Calculated properties

When Y3Mg3RhIrCu (P-6, No. 174) is calculated with r2SCAN, the field gradient Vzz (Ir) is 17.4 ×10²¹ V/m², the field gradient's asymmetry (Ir) is 0.00, the quadrupole coupling size (Ir) is 343 MHz and the highest NQR line (Ir) is 172 MHz.
When Hg2PuO5 (C2/c, No. 15) is calculated with r2SCAN, the field gradient Vzz (Hg) is -47.9 ×10²¹ V/m², the field gradient's asymmetry (Hg) is 0.35, the quadrupole coupling size (Hg) is 448 MHz and the highest NQR line (Hg) is 229 MHz.
When C11H14AuCl4NOS (P-1) is calculated with r2SCAN+rVV10, the field gradient Vzz (Au) is 1.98 ×10²¹ V/m² and the field gradient's asymmetry (Au) is 0.94.
We ran r2SCAN on Na2HgGeO4 (Pmn21, No. 31) and found that its field gradient Vzz (Hg) is 10.1 ×10²¹ V/m² and its field gradient's asymmetry (Hg) is 0.80.
When K2YbHgF6 (C2, No. 5) is calculated with r2SCAN, the field gradient Vzz (Hg) is -4.85 ×10²¹ V/m² and the field gradient's asymmetry (Hg) is 0.54.
We ran r2SCAN on Ba2Au6GeSi (C2/m, No. 12) and found that its field gradient Vzz (Ge) is 0.69 ×10²¹ V/m² and its field gradient's asymmetry (Ge) is 0.20.
When PtAu2Zn3 (C2/c, No. 15) is calculated with r2SCAN, the field gradient Vzz (Pt) is -11.7 ×10²¹ V/m², the field gradient's asymmetry (Pt) is 0.10, the field gradient Vzz (Au) is -15.1 ×10²¹ V/m², the field gradient's asymmetry (Au) is 0.26, the quadrupole coupling size (Au) is 200 MHz and the highest NQR line (Au) is 101 MHz.
When OsC3O3I2 (C2/m, No. 12) is calculated with r2SCAN+rVV10, the field gradient Vzz (Os) is -10.1 ×10²¹ V/m², the field gradient's asymmetry (Os) is 0.31, the quadrupole coupling size (Os) is 210 MHz and the highest NQR line (Os) is 107 MHz.